First-principles data

When hexagonal WC (space group P-6m2) (r2SCAN structure) is calculated with LAK + Boltzmann transport with a constant mean free path (remark: the same calculation in r2SCAN missed its lab check), the apparent Hall density at T = 295 K based on the magnitude of the average RH is 0.436 ×10²² cm⁻³ and the carrier Hall mobility normalised to a mean free path of 1 nm at 295 K is 3.93 cm²/(V s).
When LuPtAs (space group P63/mmc) (r2SCAN structure) is calculated with LAK + Boltzmann transport with a constant mean free path (remark: the same calculation in r2SCAN missed its lab check; so anisotropic that a polycrystal's value can lie far from the mean), the apparent Hall density at T = 295 K based on the magnitude of the average RH is 1.31 ×10²² cm⁻³ and the carrier Hall mobility normalised to a mean free path of 1 nm at 295 K is 1.66 cm²/(V s).
We ran r2SCAN+SOC + Boltzmann transport with a constant mean free path on Ag3Pt (space group Pm-3m) (r2SCAN structure) (remark: the same calculation in r2SCAN missed its lab check) and found that its apparent Hall density at T = 295 K based on the magnitude of the average RH is 3.50 ×10²² cm⁻³ and its carrier Hall mobility normalised to a mean free path of 1 nm at 295 K is 1.60 cm²/(V s).
We ran r2SCAN+SOC + Boltzmann transport with a constant mean free path on Rh5B4 (space group P63/mmc) (r2SCAN structure) (remark: the same calculation in r2SCAN missed its lab check) and found that its apparent Hall density at T = 295 K based on the magnitude of the average RH is 2.40 ×10²² cm⁻³ and its carrier Hall mobility normalised to a mean free path of 1 nm at 295 K is 1.61 cm²/(V s).
We ran PBEsol + Boltzmann transport with a constant mean free path on Ni2YB2 (space group C2/c) (r2SCAN structure, axes b < c < a) (remark: the same calculation in r2SCAN missed its lab check; so anisotropic that a polycrystal's value can lie far from the mean) and found that its apparent Hall density at T = 295 K based on the magnitude of the average RH is 12.4 ×10²² cm⁻³ and its carrier Hall mobility normalised to a mean free path of 1 nm at 295 K is 0.323 cm²/(V s).
When Ni5Ge3 (space group C2/c) (r2SCAN structure, axes c < b < a) is calculated with PBEsol + Boltzmann transport with a constant mean free path (remark: the same calculation in r2SCAN missed its lab check), the apparent Hall density at T = 295 K based on the magnitude of the average RH is 11.6 ×10²² cm⁻³ and the carrier Hall mobility normalised to a mean free path of 1 nm at 295 K is 0.388 cm²/(V s).
When HgCa2 (space group Pnma) (r2SCAN structure, axes b < a < c) is calculated with HSE06 + Boltzmann transport with a constant mean free path (remark: the same calculation in r2SCAN missed its lab check; so anisotropic that a polycrystal's value can lie far from the mean), the apparent Hall density at T = 295 K based on the magnitude of the average RH is 0.884 ×10²² cm⁻³ and the carrier Hall mobility normalised to a mean free path of 1 nm at 295 K is 3.30 cm²/(V s).
We ran LAK + Boltzmann transport with a constant mean free path on Hg3Tl (space group Pm-3m) (r2SCAN structure) (remark: the same calculation in r2SCAN missed its lab check) and found that its apparent Hall density at T = 295 K based on the magnitude of the average RH is 0.990 ×10²² cm⁻³ and its carrier Hall mobility normalised to a mean free path of 1 nm at 295 K is 4.32 cm²/(V s).
When fluorite-type lanthanum dihydride (r2SCAN structure) is calculated with r2SCAN + Boltzmann transport with a constant mean free path (remark: this method missed its lab check), the apparent Hall density at T = 295 K based on the magnitude of the average RH is 42.9 ×10²² cm⁻³ and the carrier Hall mobility normalised to a mean free path of 1 nm at 295 K is 0.0838 cm²/(V s).
We ran LAK + Boltzmann transport with a constant mean free path on Ga6Y (space group P4/nbm) (r2SCAN structure) (remark: the same calculation in r2SCAN missed its lab check; so anisotropic that a polycrystal's value can lie far from the mean) and found that its apparent Hall density at T = 295 K based on the magnitude of the average RH is 1.86 ×10²² cm⁻³ and its carrier Hall mobility normalised to a mean free path of 1 nm at 295 K is 1.26 cm²/(V s).
We ran PBEsol + Boltzmann transport with a constant mean free path on Ni2Ge (dinickel germanide) (space group P63/mmc) (r2SCAN structure) (remark: the same calculation in r2SCAN missed its lab check; the lattice has imaginary phonons at 295 K in one or more functionals) and found that its apparent Hall density at T = 295 K based on the magnitude of the average RH is 10.2 ×10²² cm⁻³ and its carrier Hall mobility normalised to a mean free path of 1 nm at 295 K is 0.735 cm²/(V s).
We ran r2SCAN + Boltzmann transport with a constant mean free path on Y5Si3C (space group P63/mcm) (r2SCAN structure) (remark: this method missed its lab check; the bands' parts of the mean Hall coefficient nearly cancel, so unequal scattering could change even its sign; so anisotropic that a polycrystal's value can lie far from the mean) and found that its apparent Hall density at T = 295 K based on the magnitude of the average RH is 1.67 ×10²² cm⁻³ and its carrier Hall mobility normalised to a mean free path of 1 nm at 295 K is 1.23 cm²/(V s).